Computed values

Within r2SCAN, a (210) slab of NbCoP (niobium cobalt phosphide) [Pnma] (outermost layer P, subsurface Nb) is found to have a mean tensile surface stress (τ11 + τ22)/2 of 3.2 N/m.
Within r²SCAN+U+rVV10, a (0001) slab of Rb3W2Cl9 (rubidium tungsten chloride) [P6_3/mmc] (outermost layer Rb, subsurface 3 Cl) is found to have a mean tensile surface stress (τ11 + τ22)/2 of 0.1 N/m.
A (10-11) slab of Hf2GaN (hafnium gallium nitride) [R-3m] (outermost layer a half-occupied layer of N, subsurface Hf) was studied in r2SCAN, where its mean tensile surface stress (τ11 + τ22)/2 equals 0.8 N/m.
A (100) slab of MgIr3Ga2 intermetallic [P4/mmm] (outermost layer a half-occupied layer of MgGa2, subsurface 3 Ir) was studied in r2SCAN, where its mean tensile surface stress (τ11 + τ22)/2 equals 2.6 N/m.
a Bi1 F1 Se2 Sr1(112) slab [P4/nmm] (outermost layer SrSe, subsurface Bi) was studied in r²SCAN+rVV10, where its mean tensile surface stress (τ11 + τ22)/2 equals 0.2 N/m.
Within r²SCAN+rVV10, a (001) slab of La6OsI10 (lanthanum osmium iodide) [P-1] (outermost layer I, subsurface I and I) is found to have a mean tensile surface stress (τ11 + τ22)/2 of 0.0 N/m.
Within r2SCAN, a (121) slab of Y3Cu4Si4 (yttrium copper silicide) [Immm] (outermost layer Cu, subsurface Si) is found to have a mean tensile surface stress (τ11 + τ22)/2 of 1.2 N/m.
Within r2SCAN, the (401) surface of MoSb2S [C2/m] (ending in SbS over Mo) is found to have a mean tensile surface stress (τ11 + τ22)/2 of 0.7 N/m.
A (100) slab of Y6Co2Ga intermetallic [Immm] (outermost layer Y, subsurface Y and Y2Co2Ga) was studied in r2SCAN, where its mean tensile surface stress (τ11 + τ22)/2 equals 0.4 N/m.
Within r2SCAN, the (100) surface of CoNiSi4 [P4/mmm] (ending in half a plane of NiSi2 over CoSi2) is found to have a mean tensile surface stress (τ11 + τ22)/2 of 1.7 N/m.
The (010) surface of AgBSe2 [C2/c] (ending in 2 Se over Ag) was studied in r²SCAN+rVV10, where its mean tensile surface stress (τ11 + τ22)/2 equals 0.5 N/m.
A (010) slab of TmAu3 intermetallic [Pmmn] (outermost layer a half-occupied layer of Au, subsurface TmAu) was studied in r2SCAN, where its mean tensile surface stress (τ11 + τ22)/2 equals 1.0 N/m.
Within r²SCAN+rVV10, a P4 S12 U1(110) slab [I4_1/a] (outermost layer a half-occupied layer of S, subsurface a half-occupied layer of S, S, P, P, S, S, S, U, S, S, S, P, P, S and 2 S) is found to have a mean tensile surface stress (τ11 + τ22)/2 of 0.2 N/m.
Within r2SCAN, a diamond cubic silicon(110) slab [Fd-3m] (outermost layer Si, subsurface Si) is found to have a mean tensile surface stress (τ11 + τ22)/2 of 0.2 N/m.
The (100) surface of CaGaN [P4/nmm] (ending in half a plane of CaGaN over CaGaN) was studied in r2SCAN, where its mean tensile surface stress (τ11 + τ22)/2 equals 0.2 N/m.
Within r²SCAN+U, the (001) surface of SrCo(AsO4)(OH) [P212121] (ending in CoH over 3 O) is found to have a mean tensile surface stress (τ11 + τ22)/2 of 1.0 N/m.
Within r2SCAN, an As3 Ga4 P1(100) slab [P-43m] (outermost layer a half-occupied layer of As, subsurface 2 Ga) is found to have a mean tensile surface stress (τ11 + τ22)/2 of 0.9 N/m.
Within r²SCAN+rVV10, a (110) slab of CsCuBr3 (cesium copper tribromide) [C222_1] (outermost layer Cs, subsurface Br) is found to have a mean tensile surface stress (τ11 + τ22)/2 of 0.1 N/m.
Within r2SCAN, the (101) surface of B19 MoRh [Pmma] (ending in Mo over Rh) is found to have a mean tensile surface stress (τ11 + τ22)/2 of 0.7 N/m.
Within r2SCAN, a (10-12) slab of SrAl12O19 (strontium hexaaluminate) [P6_3/mmc] (outermost layer a half-occupied layer of Al, subsurface AlO) is found to have a mean tensile surface stress (τ11 + τ22)/2 of -0.8 N/m.
The (001) surface of MgIn [P4/mmm] (ending in half a plane of In over Mg) was studied in r2SCAN, where its mean tensile surface stress (τ11 + τ22)/2 equals 1.2 N/m.
A (001) slab of ScMnRh2 intermetallic [P4/mmm] (outermost layer a half-occupied layer of Rh, subsurface ScMn) was studied in r2SCAN, where its mean tensile surface stress (τ11 + τ22)/2 equals 1.1 N/m.
The (111) surface of cubic perovskite BaMoO3 [Pm-3m] (ending in half a plane of Mo over BaO3) was studied in r2SCAN, where its mean tensile surface stress (τ11 + τ22)/2 equals -0.8 N/m.
Within r2SCAN, a Ba2 Mn3 O2 Sb2(103) slab [I4/mmm] (outermost layer a half-occupied layer of MnO, subsurface BaMn) is found to have a mean tensile surface stress (τ11 + τ22)/2 of 0.4 N/m.
A (100) slab of Zr3GaO (zirconium gallium oxide) [Cmcm] (outermost layer Zr3GaO, subsurface Zr3GaO) was studied in r2SCAN, where its mean tensile surface stress (τ11 + τ22)/2 equals 1.4 N/m.
Within r2SCAN, a (121) slab of Co4Ni intermetallic [I4/m] (outermost layer Co4Ni, subsurface Co4Ni) is found to have a mean tensile surface stress (τ11 + τ22)/2 of 2.3 N/m.
A (100) slab of CaRhIn intermetallic [Pnma] (outermost layer Ca, subsurface In) was studied in r2SCAN, where its mean tensile surface stress (τ11 + τ22)/2 equals 1.5 N/m.
The (001) surface of Sr3Cu2O5 [Immm] (ending in O over Sr) was studied in r2SCAN, where its mean tensile surface stress (τ11 + τ22)/2 equals 1.8 N/m.
A (001) slab of LaPt2Cu3 intermetallic [Cmmm] (outermost layer a half-occupied layer of LaCu2, subsurface Pt2Cu) was studied in r2SCAN, where its mean tensile surface stress (τ11 + τ22)/2 equals 1.6 N/m.
A (113) slab of Tb2CoGa8 intermetallic [P4/mmm] (outermost layer 2 Ga, subsurface TbGa) was studied in r2SCAN, where its mean tensile surface stress (τ11 + τ22)/2 equals 1.4 N/m.
The (10-10) surface of LaZnSn [P63/mmc] (ending in 0.5 La (out of 2 La) over Zn (out of ZnSn), Sn (out of ZnSn), 1.5 La (out of 2 La) and ZnSn) was studied in r2SCAN, where its mean tensile surface stress (τ11 + τ22)/2 equals 0.8 N/m.
a Cu3 P1 S2 Se2(100) slab [Pmn2_1] (outermost layer a half-occupied layer of Cu, subsurface S) was studied in r2SCAN, where its mean tensile surface stress (τ11 + τ22)/2 equals 0.7 N/m.